At the rev-vdW-DF2 level, TiNb3S8 [#164] shows an electronic DOS in a window of about ±0.4 eV centered on the Fermi energy of 0.505 states/eV per atom.